cubic Pa3Ir3Sb4 [I-43d]
functional: r2SCAN meta-GGA
high-frequency dielectric constant ε∞: 29.72
frequency of the softest optical mode at the Brillouin-zone center: 68 1/cm
frequency of the highest optical mode at the Γ point (LO–TO splitting included): 193 1/cm

tetragonal Ra2HfSi2O8 [P4bm]
functional: r2SCAN meta-GGA
density ρ: 6.59 g cm⁻³
formation energy with respect to competing phases: 8 meV per atom
atomisation energy per atom: 6.48 eV/atom